Formula & Symmetry & System & Method & Remark & Result \\
\hline
double perovskite Ca$_{3}$WO$_{6}$ & - & (100)-plane biaxial strain: +1.2% & PET-OMat-S (machine-learned potential) & - & ΔE vs. the undeformed cell 2.657 meV/atom; mean in-plane stress σ$_{∥}$ (positive = tensile) 2.612 GPa \\
KSrRhH$_{6}$ & No. 216 & (110)-plane biaxial strain: +2% & r2SCAN+D3(BJ)-ATM & - & ΔE vs. the undeformed cell 2.241 meV/atom; mean in-plane stress σ$_{∥}$ (positive = tensile) 1.391 GPa \\
ReO3-type WO$_{3}$ & - & (111) in-plane biaxial strain of +3.6%, no out-of-plane cell relaxation & DFT-r2SCAN & - & ΔE vs. the undeformed cell 57.49 meV/atom; mean in-plane stress σ$_{∥}$ (positive = tensile) 17.34 GPa \\
ilmenite-type CaSnO$_{3}$ & - & -1% axial strain in the [11$\bar{2}$0] direction & MACE-MPA-0 (machine-learned potential) & - & ΔE vs. the undeformed cell 0.681 meV/atom; axial stress under uniaxial loading (tensile positive) -1.558 GPa \\
GaAlB$_{2}$N$_{4}$ & No. 8 & (100) in-plane biaxial strain of -2.4%, no out-of-plane cell relaxation & TM & - & ΔE vs. the undeformed cell 21.16 meV/atom; mean in-plane stress σ$_{∥}$ (positive = tensile) -17.67 GPa \\
ScIn$_{3}$GaN$_{5}$ & No. 160 & (0001) in-plane biaxial strain of -2.25%, no out-of-plane cell relaxation & PET-MAD-S 1.6+D3(BJ) (machine-learned potential) & - & ΔE vs. the undeformed cell 16.46 meV/atom; mean in-plane stress σ$_{∥}$ (positive = tensile) -8.569 GPa \\
SnHfSiGeO$_{7}$ & No. 1 & -2.4% axial strain in the [001] direction & rev-vdW-DF2 & - & ΔE vs. the undeformed cell 2.275 meV/atom; axial stress under uniaxial loading (tensile positive) -2.179 GPa \\
4H-Ag & P63/mmc & -1% biaxial strain in the (0001) plane & DFT (LDA) & doubtful & ΔE vs. the undeformed cell 2.000 meV/atom \\
2H-WS$_{2}$ & - & -1.5% axial strain in the [1$\bar{1}$00] direction & DFT (LDA) & - & ΔE vs. the undeformed cell 3.198 meV/atom; axial stress under uniaxial loading (tensile positive) -3.919 GPa \\
CdHgZn$_{2}$Se$_{4}$ & No. 156 & under +2.25% shear between [11$\bar{2}$0] and [1$\bar{1}$00] & DFT-PBEsol & - & ΔE vs. the undeformed cell 0.715 meV/atom; τ 0.401 GPa \\
orthorhombic LaTaO$_{4}$ & - & -1% axial strain in the [010] direction & DFT-PBEsol & - & ΔE vs. the undeformed cell 0.474 meV/atom; axial stress under uniaxial loading (tensile positive) -1.123 GPa \\
BCT-ZnO & - & +1.6% axial strain in the [001] direction & rigid-ion Morse (force field) & - & ΔE vs. the undeformed cell 0.945 meV/atom; axial stress under uniaxial loading (tensile positive) 1.572 GPa \\
InAl$_{4}$N$_{5}$ & No. 166 & (0001)-plane biaxial strain: +1.6% & DFT-PBEsol & - & ΔE vs. the undeformed cell 8.723 meV/atom; mean in-plane stress σ$_{∥}$ (positive = tensile) 9.336 GPa \\
CaO & P63/mmc & +1.5% biaxial strain in the (0001) plane, other dimensions held & r2SCAN+D4 & - & ΔE vs. the undeformed cell 5.368 meV/atom; mean in-plane stress σ$_{∥}$ (positive = tensile) 4.078 GPa \\
IO2F & Cc & +3% biaxial strain in the (010) plane, other dimensions held & r2SCAN+D3(BJ) & doubtful: it relaxed to a cell whose proportions differ from the given one's by over 8% & ΔE vs. the undeformed cell 4.195 meV/atom; mean in-plane stress σ$_{∥}$ (positive = tensile) 1.301 GPa \\
PbS$_{2}$ & No. 140 & +3.6% axial strain in the [100] direction & DFT-PBEsol & - & ΔE vs. the undeformed cell 3.462 meV/atom; axial stress under uniaxial loading (tensile positive) 1.369 GPa \\
In$_{3}$Ga$_{3}$P$_{4}$Sb$_{2}$ & No. 156 & under +1.5% shear between [11$\bar{2}$0] and [1$\bar{1}$00] & PET-OMat-S (machine-learned potential) & - & ΔE vs. the undeformed cell 0.538 meV/atom; τ 0.429 GPa \\
GeC & No. 166 & (0001) in-plane biaxial strain of -1.5%, no out-of-plane cell relaxation & DFT-PBEsol & - & ΔE vs. the undeformed cell 8.292 meV/atom; mean in-plane stress σ$_{∥}$ (positive = tensile) -7.348 GPa \\
MoNiAl$_{2}$ & No. 225 & (001)-plane biaxial strain: +3% & EAM (force field) & - & ΔE vs. the undeformed cell -6.544 meV/atom; mean in-plane stress σ$_{∥}$ (positive = tensile) -1.341 GPa \\
hcp Mg & P63/mmc & -3.6% uniaxial strain along [11-20] & EAM (force field) & - & ΔE vs. the undeformed cell 5.015 meV/atom; axial stress under uniaxial loading (tensile positive) -1.839 GPa \\
PtPdNi$_{2}$Si$_{2}$ & No. 99 & +0.8% axial strain in the [001] direction & MACE-MPA-0 (machine-learned potential) & - & ΔE vs. the undeformed cell 0.526 meV/atom; axial stress under uniaxial loading (tensile positive) 1.634 GPa \\
zinc-blende BP & No. 216 & -1% axial strain in the [110] direction & DFT-PBEsol & - & ΔE vs. the undeformed cell 1.444 meV/atom; axial stress under uniaxial loading (tensile positive) -3.932 GPa \\
4H-SiC & No. 186 & (10$\bar{1}$0)-plane biaxial strain: +1% & Tersoff (force field) & - & ΔE vs. the undeformed cell 3.552 meV/atom; mean in-plane stress σ$_{∥}$ (positive = tensile) 5.543 GPa \\
Mo & - & +3% [001] uniaxial strain, lateral dimensions fixed & PET-MAD-S 1.6 (machine-learned potential) & - & ΔE vs. the undeformed cell 13.10 meV/atom; axial stress under uniaxial loading (tensile positive) 8.904 GPa \\
SrLu2S2H4 & I4/mmm & +1% uniaxial strain along [100] & DFT (LDA) & - & ΔE vs. the undeformed cell 0.618 meV/atom; axial stress under uniaxial loading (tensile positive) 1.530 GPa \\
Sr$_{4}$Ti$_{3}$O$_{10}$ & No. 139 & (001)-plane biaxial strain: +1% & rigid-ion Morse (force field) & - & ΔE vs. the undeformed cell 1.746 meV/atom; mean in-plane stress σ$_{∥}$ (positive = tensile) 2.136 GPa \\
CuAu-ordered GaAlAs$_{2}$ & No. 115 & (100) in-plane biaxial strain of -2.25%, no out-of-plane cell relaxation & PET-OMat-S (machine-learned potential) & - & ΔE vs. the undeformed cell 12.12 meV/atom; mean in-plane stress σ$_{∥}$ (positive = tensile) -3.827 GPa \\
La$_{2}$NbAsO$_{8}$ & No. 119 & (100) in-plane biaxial strain of +2%, no out-of-plane cell relaxation & DFT-r2SCAN & - & ΔE vs. the undeformed cell 11.52 meV/atom; mean in-plane stress σ$_{∥}$ (positive = tensile) 5.541 GPa \\
SiO2 & P6322 & +3.38% shear strain between [11-20] and [1-100] & DFT-PBEsol & - & ΔE vs. the undeformed cell 1.621 meV/atom; τ 1.174 GPa \\
Mo$_{2}$SSe$_{2}$Te & No. 6 & (001) in-plane biaxial strain of +2%, no out-of-plane cell relaxation & r2SCAN+D3(BJ) & - & ΔE vs. the undeformed cell 11.20 meV/atom; mean in-plane stress σ$_{∥}$ (positive = tensile) 4.085 GPa \\
Ba$_{2}$Ag$_{2}$SeTeF$_{2}$ & No. 99 & (100)-plane biaxial strain: +1.5% & PBEsol+D3(BJ) & - & ΔE vs. the undeformed cell 2.697 meV/atom; mean in-plane stress σ$_{∥}$ (positive = tensile) 1.464 GPa \\
TiSi$_{4}$C$_{5}$ & No. 82 & (001)-plane biaxial strain: +1.2% & DFT-PBEsol & - & ΔE vs. the undeformed cell 3.035 meV/atom; mean in-plane stress σ$_{∥}$ (positive = tensile) 3.689 GPa \\